1. the reaction Ru(C2H5)Cp(CO)2* → Ru(cyclo[CCHCHCHCH])(C2H5)(CO)2* + H* on Ru(0001) precovered with 3.1 C2H5 per nm², 1.59 nm² cell: harmonic transition-state theory on optB88-vdW//rev-vdW-DF2 (remark: the same calculation in rev-vdW-DF2 missed its lab check on clean surfaces' barriers; any barrier to entering the layer is left out; may be too fast, as any rise to the separated fragments isn't counted) log10 of the reactive sticking probability at 300 °C, assuming no blocking by the layer 0.0
2. *CH<sub>3</sub>CH(CH<sub>3</sub>)OH → *CH<sub>3</sub>C(CH<sub>3</sub>)OH + *H on N(CH<sub>3</sub>)<sub>2</sub>*-precovered Mo(110), 4.5 N(CH<sub>3</sub>)<sub>2</sub>* nm⁻², periodic surface cell of 1.12 square nanometres: harmonic transition-state theory on RPBE//rev-vdW-DF2 (remark: the layer rearranges into a higher form than its reference, and a lower one may exist; may be too fast, as any rise to the separated fragments isn't counted) log10 of the reactive sticking probability at 300 °C, assuming no blocking by the layer -33.1